Calculated properties

compound & symmetry & case & method & volume per atom [Å³ per atom] \\
\hline
W3Ge2Si4 & #8 & under biaxial strain of +1.5% in the (100) plane & PET-OMat-S (machine-learned potential) & 14.6 \\